[r²SCAN] BaPdPtSn [R3m]: states at the Fermi level per eV per atom of its element (Ba 5d) = 0.41, states at the Fermi level per eV per atom of its element (Pd 4d) = 0.27, states at the Fermi level per eV per atom of its element (Pt 5d) = 0.35, states at the Fermi level per eV per atom of its element (Sn 5s) = 0.040, states at the Fermi level per eV per atom of its element (Sn 5p) = 0.81
[r2SCAN+U] Zn2NiV3O8 [C2]: largest spin moment within a sphere = 1.67 μB